Simulation summary

Within DFT-r2SCAN, a (102)-oriented surface of tetragonal CuHg2BS4 (I-4) (top layer 2 S, then CuHg2BS, from the bulk band edges) is found to have a valence band maximum below the vacuum level of 5.43 eV.
A neutral Hf vacancy in hexagonal Hf5Ge3 (P63/mcm) (site 4d at 1/3 2/3 0, Hf-rich) was studied in DFT-r2SCAN, where its E_f equals 1.89 eV.
Zr-site Mg next to Zr-site Y in m-ZrO2 was studied in PBE0, where its (0/-) acceptor level above the valence band equals 1.48 eV and its (-/3-) transition level above the valence band equals 1.97 eV.
Within r2SCAN+rVV10, a random alloy of Cd0.75Pd0.25Se (P63mc) (remark: The cell didn't keep the structure that is given, since its atoms moved up to 1.1 Å from their sites and it was strained by 6%, so its values are those of a distorted form) is found to have a volume of 25.8 A^3/atom.
Within DFT-r2SCAN, Al-site Ca next to O-site N in α-Al2O3 is found to have an E_bind for Ca_Al^- + N_O^+ -> (Ca_Al-N_O)^0 (energy released on pairing) of 0.95 eV, an E_bind for Ca_Al^- + N_O^0 -> (Ca_Al-N_O)^- (energy released on pairing) of 0.14 eV and an E_bind for Ca_Al^- + N_O^- -> (Ca_Al-N_O)^2- (energy released on pairing) of -1.08 eV.
Within r2SCAN+rVV10 with HSE06 band edges, Ba-site K in hexagonal antiperovskite Ba3SbN is found to have a number of unpaired electrons (q = +2) of 1, a number of unpaired electrons (q = +1) of 0.00 and a number of unpaired electrons (q = -1) of 0.00.
Sn-site vanadium in monoclinic Mg4SnSe6 (Cc) was studied in DFT-HSE06, where its (+/0) donor level above the valence band equals 0.83 eV, its (+/0) donor level below the conduction band equals 1.85 eV, its (0/-) acceptor level above the valence band equals 1.53 eV and its (0/-) acceptor level below the conduction band equals 1.15 eV.
Within DFT-r2SCAN, a (010)-oriented surface of orthorhombic MgAu2 (Cmcm) (top layer a half layer of Au, then Mg) is found to have a vacuum work function of 4.21 eV.
Zn-site vanadium in tetragonal ordered Cd0.5Zn0.5Te (P-4m2) (in the growth that favours it most) was studied in r2SCAN+rVV10 with HSE06 band edges, where its midgap formation energy equals 1.03 eV.
F on S's site in Sr(SCN)2 (C2/c) (in equilibrium with the phases into which the crystal would decompose) was studied in r2SCAN with HSE06 band edges, where its E_f(q = +1, EF = E_VBM) equals 2.15 eV, its E_f(q = 0, EF = E_VBM) equals 3.17 eV and its E_f(q = -1, EF = E_VBM) equals 4.20 eV.
A dilute Si solute in SrPdIn2 (Cmcm) was studied in DFT-r2SCAN (remark: it replaces In; with a chemical potential of -0.63 eV for the replaced atom), where its impurity solution energy relative to its pure element equals -0.03 eV.
The (001) surface of Cr2TeO6 (P42/mnm) (ending in CrO2 over TeO2, from the bulk band edges) was studied in DFT-HSE06, where its conduction band minimum below the vacuum level equals 2.76 eV.
Within DFT-r2SCAN, a (103)-oriented surface of tetragonal YCo2B2 (I4/mmm) (top layer Co, then B) is found to have an outward displacement of the outermost Co atoms relative to the slab centre of -0.17 Å.
Within DFT-r2SCAN, the (100) surface of K2CdPb (Cmcm) (ending in K over CdPb) is found to have a surface energy γ of 0.23 J/m^2.
The (100) surface of Ba2TiSi2O8 (P4bm) (ending in O over Ba, from the bulk band edges) was studied in DFT-r2SCAN, where its conduction band minimum below the vacuum level equals 2.16 eV.
Within DFT-HSE06, Al on Ge's site next to P on Ge's site in diamond-cubic Ge (Fd-3m) is found to have an E_bind for Al_Ge^- + P_Ge^+ -> (Al_Ge-P_Ge)^0 (energy released on pairing) of 0.67 eV.
A (010)-oriented surface of triclinic MnSb2F12 (P-1) (top layer a half layer of F, then Sb, a half layer of F and Mn) was studied in r2SCAN+U+rVV10, where its isotropic part of the surface stress tensor (positive for tension) equals 0.1 N/m.
Within DFT-HSE06, a (001)-oriented surface of double perovskite Ca2InOsO6 (top layer 2 O, then InOs, from the bulk band edges) is found to have a valence band maximum below the vacuum level of 5.82 eV.
An isolated Mn solute atom in hexagonal BaAu2 (P6/mmm) was studied in DFT-r2SCAN (remark: it replaces Au; with a chemical potential of -0.87 eV for the replaced atom), where its impurity solution energy relative to its pure element equals 0.45 eV.
A (0001)-oriented surface of rhombohedral NdAu3Al7 (R-3c) (top layer a half layer of Al, then Au3Al) was studied in DFT-r2SCAN, where its vacuum work function equals 4.44 eV.
Within DFT-HSE06, the (100) surface of Ag3SbS4 (Pmn21) (ending in AgS over AgSbS2, from the bulk band edges) is found to have a valence band maximum below the vacuum level of 6.23 eV.
Within r2SCAN+rVV10 with HSE06 band edges, a P vacancy in orthorhombic Nb2PS10 (P21212) (in the growth that favours it most) (remark: further charges may be stable) is found to have an E_f(q = 0, EF = E_VBM) of 1.76 eV and an E_f(q = -1, EF = E_VBM) of 2.88 eV.
Within RPA+ on HSE06's orbitals, Sn interstitial migration in polar orthorhombic HfO2 (net charge 0) (remark: this method missed its lab check) is found to have a migration energy Em parallel to [1 0 0] of 1.48 eV.
Within r2SCAN+rVV10, a (101)-oriented surface of tetragonal AgCuZnSnTe4 (I-4) (top layer Ag, then Te and, on the other side, top layer Te, then Sn) is found to have an average surface energy of the two slab faces of 0.54 J/m^2 and a mean surface stress (fxx + fyy)/2 (tension positive) of 0.2 N/m.
Within DFT-r2SCAN, a (31-42)-oriented surface of rhombohedral NiSc7Cl12 (R-3) (top layer Sc, then NiSc5Cl12) is found to have an outward displacement of the outermost Sc atoms relative to the slab centre of -0.30 Å.
Within DFT-r2SCAN, the (0001) surface of CaBiRuO6 (P-31c) (ending in half a plane of Ca over 3 O) is found to have an occupied surface-state level above the bulk VBM of 0.43 eV and an isotropic part of the surface stress tensor (positive for tension) of -2.5 N/m.
A substitutionally disordered alloy of Zn0.367Mg0.633SiAs2 (I-42d) was studied in DFT-r2SCAN, where its volume equals 22.7 A^3/atom.
A (102)-oriented surface of tetragonal La2MoO6 (I-42m) (top layer O (out of LaO), then La (out of LaO) and O) was studied in DFT-r2SCAN, where its outward displacement of the outermost O atoms relative to the slab centre equals -0.41 Å.
Within r2SCAN+rVV10, a (20-1)-oriented surface of monoclinic Mn2TaSe6 (C2/m) (top layer 2 Se, then Se) is found to have a vacuum work function of 5.19 eV.
A (10-1)-oriented surface of double perovskite Ca2FeSbO6 (top layer 2 O, then O) was studied in r2SCAN+U, where its occupied surface-state level above the bulk VBM equals 0.28 eV, its lowest empty surface level below the bottom of the conduction band equals 0.14 eV and its isotropic part of the surface stress tensor (positive for tension) equals 2.2 N/m.
Within DFT-r2SCAN, a (100)-oriented surface of orthorhombic MgRh6Al5 (Immm) (top layer MgRh6Al5, then MgRh6Al5) is found to have a surface energy γ of 2.15 J/m^2.
Within r2SCAN+rVV10, a neutral Sb vacancy in tetragonal ordered In0.75Al0.25Sb (I-42m) (Sb-rich) is found to have a formation energy without structural relaxation of 3.54 eV and a ΔM_tot of 0.9 μB.